Calculated properties

[r2SCAN+rVV10] α-cristobalite SiO₂(101) slab bearing 4.9 single silanols (≡Si-OH) per square nanometer of surface, band of the O-H stretch of OH bonded to Si (one mode per cell) at the reacting site after the step Hf-O-H* + TiCl4 → Hf-O-TiCl3* + HCl (earlier: HfCl4 binds at O-H and loses Cl as HCl, then H2O replaces the grafted group's Cl with OH, releasing HCl (three times)), in-plane cell area of 1.6 nm² (remark: the product may have lower forms): mean bond length ⟨r⟩ of the stretching bonds = 0.962 angstrom, bond-parallel Cartesian force constant k∥ between the two bonded atoms = 50.0 eV/Å²